1. ZnIn2CrF6 (I4/mmm): r2SCAN with spin–orbit coupling orbital magnetic moment of chromium with spins along c -0.035 μB, orbital moment per Cr atom (M ∥ a) -0.013 μB
2. HfNi₄Ir (F4̄3m): r2SCAN with spin–orbit coupling orbital moment per Hf atom (M ∥ a) -0.006 μB, orbital moment per Ni atom (M ∥ a) 0.006 μB, orbital moment per Ir atom (M ∥ a) 0.085 μB